Simulation summary

[r²SCAN] Pd3RhSb4Sr2 (space group P-4m2, tetragonal): Sr 4d projected DOS at the Fermi level (states/eV per Sr atom) = 0.39, Rh 4d projected DOS at the Fermi level (states/eV per Rh atom) = 0.98, Pd 4d projected DOS at the Fermi level (states/eV per Pd atom) = 0.28, Sb 5s projected DOS at the Fermi level (states/eV per Sb atom) = 0.057, Sb 5p projected DOS at the Fermi level (states/eV per Sb atom) = 0.47
[r²SCAN] Pd2ScY (space group P4/mmm, tetragonal): Y 4d projected DOS at the Fermi level (states/eV per Y atom) = 0.65, Sc 3d projected DOS at the Fermi level (states/eV per Sc atom) = 0.74, Pd 4d projected DOS at the Fermi level (states/eV per Pd atom) = 0.17
[r²SCAN] AuCrRh2 (space group P4/mmm, tetragonal): Cr 3d projected DOS at the Fermi level (states/eV per Cr atom) = 0.62, Rh 4d projected DOS at the Fermi level (states/eV per Rh atom) = 0.95, Au 5d projected DOS at the Fermi level (states/eV per Au atom) = 0.19
[r²SCAN] Ag4La11Mg9 (space group Cmmm, orthorhombic): La 5d projected DOS at the Fermi level (states/eV per La atom) = 1.41, La 4f projected DOS at the Fermi level (states/eV per La atom) = 0.13, Ag 4d projected DOS at the Fermi level (states/eV per Ag atom) = 0.047
[r2SCAN+U] CaO8V4 (space group C2/m, monoclinic): Ca 3d projected DOS at the Fermi level (states/eV per Ca atom) = 0.011, V 3d projected DOS at the Fermi level (states/eV per V atom) = 0.54, O 2p projected DOS at the Fermi level (states/eV per O atom) = 0.081
[r²SCAN] Sr3ScIn4 (space group P4/mmm): Sr 4d projected DOS at the Fermi level (states/eV per Sr atom) = 0.40, Sc 3d projected DOS at the Fermi level (states/eV per Sc atom) = 0.93, In 5s projected DOS at the Fermi level (states/eV per In atom) = 0.039, In 5p projected DOS at the Fermi level (states/eV per In atom) = 0.50
[r²SCAN] PrSi2 (space group I4_1/amd, tetragonal): Pr 5d projected DOS at the Fermi level (states/eV per Pr atom) = 0.55, Si 3p projected DOS at the Fermi level (states/eV per Si atom) = 0.23
[r²SCAN] Al2Fe9La (space group P4/mbm, tetragonal): La 5d projected DOS at the Fermi level (states/eV per La atom) = 0.70, La 4f projected DOS at the Fermi level (states/eV per La atom) = 0.085, Fe 3d projected DOS at the Fermi level (states/eV per Fe atom) = 0.72, Al 3p projected DOS at the Fermi level (states/eV per Al atom) = 0.29